PBEsol gives a neutral In vacancy (V(In)) (site 6 of 8) in monoclinic In₈P₄As₃Sb (Cm, monoclinic) (32-atom cell, chemical potentials of the pure elements) (remark: doubtful) an E_f of 3.26 eV. PBEsol gives a neutral N interstitial in ScMnFeB2 (I-4m2) (25-atom cell, from the pure elements) an E_f of -0.47 eV. PET-OMat-S (machine-learned potential) gives a neutral Ta-on-W antisite in Ta3W2 (I4/mmm) (25-atom cell, W-rich) an E_f of 0.42 eV. LDA gives a neutral C interstitial (Cᵢ) in orthorhombic V₄C₃ (Cmmm, orthorhombic) (28-atom supercell, C-rich conditions) (remark: doubtful: it includes the strain energy of another functional's geometry) an E_f of -1.10 eV. HSE06 gives a neutral Zr vacancy (V(Zr)) in tetragonal LaZrPd₆ (P4/mmm, tetragonal) (32-atom cell, chemical potentials of the pure elements) (remark: doubtful: it includes the strain energy of another functional's geometry) an E_f of 4.73 eV. SOGGA predicts that a neutral S-on-Sn antisite in PbSnSTe (P-1) (32-atom cell, from the pure elements) (remark: doubtful: it includes the strain energy of another functional's geometry) has an E_f of 1.64 eV. PET-MAD-S 1.6 (machine-learned potential) gives neutral Cu in an interstitial position (Cuᵢ) in rhombohedral La₂PoH₄ (R-3m, rhombohedral) (49-atom cell, chemical potentials of the pure elements) an E_f of 1.05 eV. HSE06 predicts that a neutral Li vacancy (V(Li)) in monoclinic K₃LiIrO₄ (C2/c, monoclinic) (36-atom cell, chemical potentials of the pure elements) (remark: doubtful: it includes the strain energy of another functional's geometry) has an E_f of 3.76 eV. HSE06 gives a neutral Mg vacancy in MgY3C (Pm-3m) (40-atom cell, from the pure elements) (remark: doubtful: it includes the strain energy of another functional's geometry) an E_f of 1.48 eV. SevenNet-l3i5 (machine-learned potential) predicts that a neutral Si-on-Zn antisite defect (Si(Zn)) in tetragonal BaZn₂Si₂ (I4/mmm, tetragonal) (25-atom cell, chemical potentials of the pure elements) has an E_f of 0.64 eV. PBEsol predicts that a neutral Ti vacancy (V(Ti)) (14-fold site) in monoclinic Ti₃Pt₄Si₄ (C2/m, monoclinic) (33-atom cell, chemical potentials of the pure elements) has an E_f of 1.81 eV. PBEsol predicts that a neutral Se vacancy in Pt2SSe (P-4m2) (32-atom cell, from the pure elements) has an E_f of 3.58 eV. r2SCAN+rVV10 gives a neutral O vacancy (V(O)) (2-fold site) in tetragonal FeBiO₄ (I4₁md, tetragonal) (36-atom cell, chemical potentials of the pure elements) (remark: doubtful: it includes the strain energy of another functional's geometry) an E_f of 0.64 eV. PBEsol predicts that a neutral Ag-on-Pb antisite defect (Ag(Pb)) in tetragonal Cs₂AgPbCl₆ (I4/m, tetragonal) (40-atom cell, chemical potentials of the pure elements) (remark: doubtful) has an E_f of 2.33 eV. PBEsol predicts that a neutral Zr-on-Mg antisite defect (Zr(Mg)) (next to 5 Au, 4 Mg and 4 Zr) in orthorhombic Mg₃ZrAu₂ (Pmc2₁, orthorhombic) (24-atom cell, chemical potentials of the pure elements) has an E_f of 0.40 eV. HSE06 gives a neutral Ti vacancy (Vac(Ti)) in monoclinic TiV₄Cr (C2/m, monoclinic) (24-atom cell, chemical potentials of the pure elements) (remark: doubtful: it includes the strain energy of another functional's geometry) an E_f of 2.56 eV. PBEsol predicts that a neutral Sb vacancy (V(Sb)) in tetragonal La₆SnSb (P4/mmm, tetragonal) (32-atom cell, chemical potentials of the pure elements) has an E_f of 4.12 eV. SevenNet-l3i5 (machine-learned potential) gives a neutral Ni-on-Cr antisite in CrNi3Te4 (P-43m) (32-atom cell, from the pure elements) an E_f of -0.25 eV. r2SCAN+D3(BJ)-ATM predicts that a neutral Se vacancy in ZrSnS3Se (Cm) (36-atom cell, from the pure elements) (remark: doubtful: it includes the strain energy of another functional's geometry) has an E_f of 1.41 eV. AM05 predicts that a neutral In vacancy (V(In)) (next to 1 As and 3 Sb) in monoclinic InGa₂AsSb₂ (Pm, monoclinic) (24-atom cell, chemical potentials of the pure elements) (remark: doubtful: it includes the strain energy of another functional's geometry) has an E_f of 1.94 eV. rVV10 predicts that a neutral Mg interstitial (Mgᵢ) in orthorhombic MgSn₂O₃ (Pmmn, orthorhombic) (24-atom cell, chemical potentials of the pure elements) has an E_f of -0.79 eV. PET-OMat-S (machine-learned potential) predicts that a neutral Al-on-Li antisite defect (Al(Li)) in cubic LiMoOsAl (F-43m, cubic) (32-atom cell, chemical potentials of the pure elements) has an E_f of 0.18 eV. r2SCAN+rVV10 gives a neutral Zn vacancy (V(Zn)) (site 2 of 4) in trigonal YSc₃Zn₈ (P3m1, trigonal) (36-atom cell, chemical potentials of the pure elements) an E_f of 1.95 eV. PBEsol gives a neutral Ni vacancy (V(Ni)) in tetragonal Rh₂NiGa₃ (P4/mmm, tetragonal) (24-atom cell, chemical potentials of the pure elements) an E_f of 0.48 eV.